{"formula": "W4Rh5Zn", "sg": "P4/mmm", "case": "(110) surface, 3.9 Å film", "xc": "PET-MAD-S 1.6 (machine-learned potential)", "surface energy [J/m2]": 2.97}